First-principles data

NaBaHfNbO6 [F-43m] by PBEsol => softest optical mode frequency at q = 0 (negative if unstable) -45.72 cm^-1, mean high-frequency relative permittivity 5.106, polarization-averaged long-wavelength refractive index 2.260, signed birefringence (nε − nω) 0.000